Calculated properties

rev-vdW-DF2 run on amorphous InGaZnO4 surface with 6.9 OH groups per nm², band of the wag of CH2 bonded to C and Zn (mixed with the rock of CH3 bonded to C; one mode per cell) at the reacting site after the step O-H* + ZnEt2 → O-ZnEt* + C2H6, 1.2 nm² cell (remark: such values missed their lab check in r2SCAN+rVV10; one small patch, and a learned potential made the glass; the product may have lower forms) finished: wave number (harmonic) = 1156 cm⁻¹
DFT (PBEsol) run on alpha-cristobalite SiO2 (101) surface carrying 4.9 × 10¹⁴ single silanols/cm², band of the O-H stretch of hydrogen-bonded OH bonded to Si (one mode per cell) at the reacting site after the step O-Ru(C5H5)* + H2O → O-Ru(OH)* + CpH (earlier: RuCp2 binds at O-H and loses Cp as CpH), 1.6 nm² cell (remark: such values missed their lab check in r2SCAN+rVV10; the product may have lower forms) finished: wave number (harmonic) = 3113 cm⁻¹
PBEsol at r2SCAN's lattice run on wurtzite GaN, As_N–B_Ga, charge +4, C1 symmetry, local vibrational mode: the 3rd highest of 5 found about its light atoms, mostly of atoms other than the defect's B (remark: further local modes may be missing; may lie within the host's longitudinal optical band) finished: wave number within the harmonic approximation = 729 cm⁻¹
r2SCAN+rVV10 run on (0001) surface of β-Si3N4 bearing 6.0 NH2 and 6.0 NH per square nanometer, band of the N-H stretch of weakly hydrogen-bonded NH bonded to Hf and Si (one mode per cell) at the reacting site before the step N-Hf(NH2)(NMe2)2* + NH3 → N-Hf(NH2)2(NMe2)* + HNMe2 (earlier: Hf(NMe2)4 binds at N-H and loses NMe2 as HNMe2, then NH3 replaces the grafted group's NMe2 with NH2, releasing HNMe2), 1.5 nm² cell (remark: such values missed their lab check in r2SCAN+rVV10) finished: wave number (harmonic) = 3529 cm⁻¹, harmonic frequency with H replaced by D = 2579 cm⁻¹
r2SCAN+rVV10 run on otherwise H-covered Si(110), band of the bend of SiH bonded to Ge and two Si (2 modes per cell) beside the reacting site before the step AsH3(g) → AsH2* + H* (at two bonded surface atoms (bare Ge and bare Ge)), 1.3 nm² cell finished: harmonic band position averaged over modes with intensities as weights = 614 cm⁻¹, harmonic frequency with H replaced by D = 454 cm⁻¹